Cl-covered Si(001)-2×1 with rebonded SB steps, reaction SiCl2(g) + Cl* → SiCl3* (insertion in a surface bond) at a surface Si atom that is rebonded to a step, 4.73 nm² cell
functional: RPBE//r2SCAN+rVV10
remark: not checked against measurements
activation barrier (from the adsorbed state): 0.49 eV
transition-state energy (relative to the separated reactants): 0.87 eV
reverse barrier: 1.66 eV
overall barrier (largest rise from any state to a later one): 0.87 eV